Computed values

Compound & Symmetry & Case & Theory & Remark & Result \\
\hline
P42/nmc-phase Hf₀.₅Zr₀.₅O₂ with 6.25% La cation substitution, charge-compensated by vacancies on 1.56% of O sites, plus uncompensated vacancies on another 3.12% of O sites & - & zero pressure, one Hf₁₅Zr₁₅La₂O₆₁ SQS & r²SCAN+rVV10 & the tetragonal cell is distorted, and is tetragonal only on average & effective coordination number (ECN) of O 3.4; d_mean(O), bond length 2.151 angstrom \\
SiH4 adsorbed on Si(100)-(2×1), with one Cl on each dimer atom & - & coverage 0.85 per nm², intact & RPBE-D3//r²SCAN+rVV10 & not checked against measurements & E_ads (negative for stable adsorption) -0.14 eV \\
ZnO & - & Pd_Zn center, total magnetization (μB): 2 for q = +2, 3 for q = +1 & r²SCAN & a lower electronic state was found; one charge would lose its carrier to a band; such values missed their lab check & lattice relaxation energy in charge state +1, starting from the relaxed structure of charge state +2 1.41 eV \\
β-Si3N4 & P63/m & Pt on Si's site, net spin 0 μB at charge -2 and 1 μB at charge -3 & DD-r²SCAN & the spin is unsure & configuration-coordinate difference ΔQ between the q = -2 and q = -3 equilibrium geometries 4.43 amu^½ Å; maximum displacement of any atom between the q = -2 and q = -3 geometries 0.58 angstrom \\
the reaction CH2CH* + O* → C2H2* + OH* on Ir(211) & - & - & RPBE//rev-vdW-DF2 & not checked against measurements & ΔE_rxn (species adsorbed separately) 0.20 eV \\
the aqueous cleavage of the Si-O bond of Si(OSiH3)(OH)2-OSiH3 (a cluster model of SiO2) by water (helped by NH3) & - & 3 further explicit waters, etchant at 1 mol/L, associative path & PBE0-D3(BJ)/SMD//B3LYP-D4 & this method missed its lab check & effective activation Gibbs energy at 25 °C (maximum rise above the lowest preceding minimum, reactants included) 64.7 kJ/mol; log₁₀(k_TST/s⁻¹) per bond (25 °C, [etchant] = 1 M) 1.5 \\
Ni(CO)⁻ + CO channel of dissociative attachment to Ni(CO)₂ in the gas phase & - & - & PBE0-D3(BJ)//ωB97X-D3(BJ) & not checked against measurements & thermochemical threshold at 0 K 1.33 eV \\
gaseous MnO2F & - & name: fluorodioxomanganese & ωB97M-V//ωB97X-D3(BJ) & not checked against measurements; the double hybrid and the other functionals disagree; a ground state's spin is unsure; spin-contaminated & vertical IE 11.79 eV \\
breakdown of CCCCC already adsorbed on Co/Si-terminated CoSi(100) into CCC* and C2* & - & - & rev-vdW-DF2 & not checked against measurements & ΔE_rxn (species adsorbed separately) -0.04 eV \\
α-cristobalite SiO2(101) with 4.9 single silanols per nm² & - & etch step (*O)2(*S)SiF + H(g) → (*O)(*S)SiF• + *OH (H• breaking the Si-O back bond, from the O side; S in place of one of the site's O neighbours), 1.63 nm² cell & r²SCAN+rVV10 & not checked against measurements & energy of adsorption before the reaction step (negative if bound) -0.09 eV; ΔE from the separated reactants to the product 0.72 eV; lowest reaction energy found among the sites, separated reactants to product 0.56 eV \\
gas-phase dissociative ionization e⁻ + GeMe2I2 → GeMeI2⁺ + CH3 + 2 e⁻ & - & - & B2GP-PLYP-D3(BJ)//ωB97X-D3(BJ) & not checked against measurements & thermochemical threshold at 0 K 10.28 eV \\
one Ta atom replacing one Si atom 3.1 Å under the Si-terminated (011) face of PtSi & - & b < a < c setting & BEEF-vdW on rescaled rev-vdW-DF2 geometries & the same calculation in rev-vdW-DF2 missed its lab check on pure metals & ΔE_sub (Ta from Ta(s), Si to Si(s)) 1.52 eV; E_seg (vs. equivalent site 5.1 Å deep, negative when this site is preferred) -0.37 eV \\
(100)-cut slab of B1-GaN (Fm-3m) with 12 cationic layers and vacuum on both sides & - & bare surfaces & r²SCAN+rVV10 & this method missed its lab check & interlayer relaxation between cation layers 1 and 2 relative to the bulk (numbered from the surface, averaged over both faces) -2.6 %; interlayer relaxation between cation layers 2 and 3 relative to the bulk (numbered from the surface, averaged over both faces) 0.4 %; interlayer relaxation between cation layers 3 and 4 relative to the bulk (numbered from the surface, averaged over both faces) -0.2 %; interlayer relaxation between cation layers 4 and 5 relative to the bulk (numbered from the surface, averaged over both faces) -0.1 %; interlayer relaxation between cation layers 5 and 6 relative to the bulk (numbered from the surface, averaged over both faces) -0.1 %; interlayer relaxation between cation layers 6 and 7 relative to the bulk (numbered from the surface, averaged over both faces) -0.1 % \\
gas-phase ion-pair formation e⁻ + GeF(dmamp) → Ge(dmamp)⁺ + F⁻ + e⁻ & - & dmamp: 1-dimethylamino-2-methyl-2-propoxo & r²SCAN-D4//ωB97X-D3(BJ) & not checked against measurements & thermochemical threshold at 0 K 7.65 eV \\
Ti₅Ge₃ & No. 193 & r2SCAN-relaxed structure & LAK & - & vF (Fermi-surface average) 2.80 ×10⁵ m/s \\
bare AlN(101̄0) following fluorine adsorption, 4.3 × 10¹⁴ cm⁻² F added & - & removal of one surface atom as AlF3(g), periodic surface cell, 0.93 nm² in area & rev-vdW-DF2//r²SCAN+rVV10 & not checked against measurements; a rebuilt layer, which a real surface needn't reach; an upper bound & E_removal (easiest site found, any ligands from the surface) 6.78 eV \\
tetragonal (P42/nmc) ZrO2 with Mg on 3.12% of the cation sites and compensating vacancies on 1.56% of the O sites & - & stress-free, one quasi-random Zr31MgO63 cell & LDA & the same calculation in r2SCAN+rVV10 missed its lab check & mean static k value at fixed strain 39.0; lowest principal low-frequency permittivity at constant strain, electronic plus ionic 21.1; intermediate principal static dielectric constant at constant strain 47.5; largest principal low-frequency dielectric constant, clamped (fixed strain) 48.5 \\
gaseous CH3CF2CH3 & - & name: 2,2-difluoropropane & binary-encounter-Bethe (BEB) theory on Hartree-Fock orbitals with an ωB97M-V threshold & not checked against measurements & total electron-impact ionization cross section at 100 eV 8.71 Å²; total electron-impact ionization cross section at 200 eV 7.52 Å²; total electron-impact ionization cross section at 500 eV 4.72 Å²; total electron-impact ionization cross section at 1000 eV 2.94 Å² \\
O_i defect in amorphous In-Ga-Zn oxide, cation ratio In:Ga:Zn = 4:1:1 & - & peroxide configuration when the defect charge is 0, one O coordinated to In at 2.10 and 2.37 Å, the other to In at 2.23 and 2.28 Å, Fermi energy at the conduction band edge, relative to ½O₂ & HSE06 (relaxed in HSE06) & a learned potential made the glass; not checked against measurements, and a related check on crystals missed; one site in one model & formation energy at charge 0 0.60 eV; formation energy at charge -2 -1.39 eV \\
gaseous Si(O)H & - & name: hydridooxosilicon & ωB97M-V without VV10//ωB97X-D3(BJ) & not checked against measurements & α_iso (static, electronic) 4.96 Å³ \\
am-InGaZnO₄ & - & O atom (bonded to 1 In, 1 Ga and 1 Zn; 3.07 Å from the defect) at an O vacancy holding one H (charge -1; as H on metal; the missing O was bonded to 1 In and 3 Zn; nearest metals In at 1.4 Å, Zn at 2.2 Å, Zn at 2.4 Å, Zn at 3.0 Å and In at 3.2 Å) & r²SCAN & not checked against measurements; a learned potential made the glass; metals trap two of the electrons, and in HSE06 such forms are almost never as stable as charge +1; includes a lasting rearrangement of the glass; without the cell's charged background, about 0.2 eV higher per unit of positive charge; with the core hole its sign may differ & O 1s binding energy shift in the initial-state approximation, relative to the O mean in the pristine film -0.28 eV; O 1s binding energy shift without final-state effects, relative to the same atom in the absence of the defect 0.05 eV \\
Mo₃Si & No. 223 & off-center O on the Mo site & LAK + defect scattering theory & not checked against measurements & residual resistivity per atomic percent in the dilute limit 23.8 μΩ cm per at.% \\
Si(001)–SiO₂ interface model 3 & - & added F atom (bonded to 1 Si at 1.60 Å; 2.0 Å into the amorphous SiO2 from the interface) at a regular Si-Si bond with added F (charge -1; 0.4 Å into the Si from the interface) in a stack & HSE06 ΔSCF & atoms' shifts narrowly missed their lab check; one small model of the interface; the passivant doesn't stay bonded at the defect; the named bond stays whole, and another breaks & F 1s binding energy relative to the Si valence band maximum, calibrated to one experimental peak 685.20 eV \\
perovskite PbTiO3 & - & (001) film at -2% biaxial strain, space group P4mm, pseudocubic axes a ≤ b, single domain at 0 K and fixed strain & LDA & the same calculation in r2SCAN+rVV10 missed its lab check; the cell is polar, so this may be a frozen ferroelectric's response & out-of-plane εr between E = −1 and +1 MV/cm 30.1; out-of-plane induced polarization at 1 MV/cm (stiffer sense) 2.50 μC/cm²; out-of-plane Wst at 1 MV/cm (stiffer field polarity) 1.23 J/cm³ \\
hydroxylated monoclinic ZrO₂(1̄11) surface (4.5 bridging OH/nm²) & - & surface Zr atom (bonded to 6 O, and to O of the adsorbate; 1.8 Å below the adsorbate-free surface's top heavy atom) beside reacted MeSO3H (split into CH3O3S (on Zr) and H (on O)), adsorbate coverage of 0.75 per nm² & r²SCAN ΔSCF on r²SCAN+rVV10 geometries & its lab check passed, but had no case like this; other products may be lower; less sure for a transition metal in a compound & Zr 3d5/2 CLS relative to the substrate component 0.16 eV; initial-state term of ΔEB(Zr 3d5/2) relative to the substrate line 0.10 eV; final-state relaxation term in BE(Zr 3d5/2) − BE(substrate Zr 3d5/2) 0.06 eV \\
polar orthorhombic (Pca21) ZrO₂ with Y on 6.25% of the cation sites and Ta on 6.25% of the cation sites & - & (001) film with εxx = εyy = 0% in the film plane, one quasirandom Zr₂₈Y₂Ta₂O₆₄ supercell, monodomain, index 1 for the long axis, index 3 for the polarization direction relative to fluorite & PBEsol & not checked against measurements & C44 80 GPa; C55 82 GPa; C66 118 GPa \\
zinc-blende Si₀.₅Ge₀.₅ & - & V_Ge-Fᵢ pair, an ordered alloy, charge -1, spin 1, about Cs symmetry, nucleus: Si with 4 Ge at 2.40 to 2.42 Å, 2.42 Å from the atom with the most spin, mean of 2 alike, the lower in isotropic coupling's size of 2 such & PBEsol on HSE06 geometries & the isotropic part lacks core polarization & isotropic part of the ²⁹Si hyperfine tensor -8.30 MHz; anisotropic ²⁹Si hyperfine constant b (A∥ = a + 2b) -2.43 MHz \\
hydroxylated (1̄11) surface of monoclinic HfO₂ with 2.3 terminal and 2.3 bridging OH groups per nm² & - & surface Hf atom (bonded to 6 O, and to N of the adsorbate; 1.7 Å below the adsorbate-free surface's top heavy atom; one of 2 alike) beside intact adsorbed Hf(NMe2)4, adsorbate coverage of 0.76 per nm² & PBEsol ΔSCF on r²SCAN+rVV10 geometries & its lab check passed, but had no case like this; its calibration, in a metal, may not carry over; at best metastable, as a reacted form is lower; less sure for a transition metal in a compound & Hf 4f7/2 core ionization energy (relative to the vacuum level of the surface with no adsorbate, calibrated using one experimental peak) 20.92 eV \\
gas-phase reaction [In(vinyl)3]2 → 2 In(vinyl)3 & - & - & a collision-limit estimate on r²SCAN-D4//PBE0-D3(BJ) & not checked against measurements & common logarithm of an upper bound on the high-pressure-limit rate constant in s⁻¹ at 200 °C 10.0; common logarithm of an upper bound on the high-pressure-limit rate constant in s⁻¹ at 300 °C 11.5; common logarithm of an upper bound on the high-pressure-limit rate constant in s⁻¹ at 400 °C 12.6 \\
Ta₂N & P3̄1m & substitutional Au impurity at the N site, energetically preferred site among the inequivalent ones & RPBE on r²SCAN geometries & not checked against measurements & heat of solution of gold (references: bulk Au, N₂) 8.00 eV \\
the reaction Co(tmeda)Cl2* + AlI2* → Co(tmeda)Cl* + AlClI2* on Al/Co-terminated CoAl(110) & - & tmeda: tetramethylethylenediamine & RPBE//rev-vdW-DF2 & this method puts whole depositions too far uphill; may include the slab's own magnetism; a bond is so stretched that an adsorbate may be little more than its pieces; an adsorbate has partly split & ΔE_rxn (species adsorbed separately) -0.96 eV \\
wurtzite Al0.67Sc0.33N with La on 12.5% of the cation sites & - & stress-free, one quasi-random Al26Sc16La6N48 cell & PBEsol & not checked against measurements & a lattice parameter 3.374 angstrom; c-axis lattice parameter 5.113 angstrom \\